MnSrAsO6 in P312, trigonal by DFT (r2SCAN) => mean Mn spin moment together with the spin it induces in its surroundings 1.99 μ_B
NiSr2TeO6 in P21/c, monoclinic by r2SCAN+U => mean Ni spin moment together with the spin it induces in its surroundings 2 μ_B
SrMn(SeO3)2 in P21/c by r2SCAN+U => mean Mn spin moment together with the spin it induces in its surroundings 5 μ_B
TiCdRbCl6 in Cc, monoclinic by r2SCAN+U+rVV10 => mean Ti spin moment together with the spin it induces in its surroundings 1 μ_B
WVSb in I4/mmm, tetragonal by DFT (r2SCAN) => mean V spin moment together with the spin it induces in its surroundings 0.50 μ_B
A-site-ordered perovskite Mn4Cu3LaO12 by DFT (r2SCAN) => mean Mn spin moment together with the spin it induces in its surroundings 2.49 μ_B
RbSrVBr6 in P-31c by r2SCAN+U+rVV10 => mean V spin moment together with the spin it induces in its surroundings 2 μ_B
PtCu2Er2Ba3O10 in C2/m, monoclinic by r2SCAN+U => mean Cu spin moment together with the spin it induces in its surroundings 1 μ_B